{"compound": "Sc3RhCo2Ge3", "space_group": "Amm2", "system": "(010) surface, 11.0 Å film", "method": "r2SCAN meta-GGA", "DOS near EF (about ±0.2 eV) [states/eV per atom]": 0.758}
{"compound": "La3Pd6Zn2Al", "system": "(10-10)-cut slab, about 10 Å thick (on the ordered crystal's own axes)", "method": "HSE06 hybrid DFT", "DOS near EF (about ±0.2 eV) [states/eV per atom]": 0.432}